Crystal & Space group & System & Method & Result \\
\hline
AsIIr & - & sheet & GGA-PBE & density of states within about 0.2 eV of the Fermi energy 0.811 states/eV per atom \\
Ni6Ge2P & P-62m & at 6 GPa & r2SCAN meta-GGA & density of states within about 0.2 eV of the Fermi energy 0.210 states/eV per atom \\
CdB2CSn & Ima2 & at 9 GPa & GGA-PBE & density of states within about 0.2 eV of the Fermi energy 0.329 states/eV per atom \\
Au3In4Sn2 & P-3m1 & P-3m1 order with 67% unlike pairs & r2SCAN meta-GGA & density of states within about 0.2 eV of the Fermi energy 0.335 states/eV per atom; ΔE vs. P3m1 order 0.695 meV atom⁻¹ \\
orthorhombic Pd₃Si₃TaTi₂ & Amm2, #38 & +4.5% [010]/[100] shear strain & SCAN & density of states within about 0.2 eV of the Fermi energy 0.454 states/eV per atom \\
trigonal CGeSi₄ & P3m1, #156 & - & vdW-DF-cx & density of states within about 0.2 eV of the Fermi energy 0.108 states/eV per atom \\
HfMoSe4 & P2/m & - & DFT-LDA & density of states within about 0.2 eV of the Fermi energy 0.593 states/eV per atom \\
orthorhombic NiSi₄Ti & Amm2, #38 & - & GGA-PBE & density of states within about 0.2 eV of the Fermi energy 0.557 states/eV per atom \\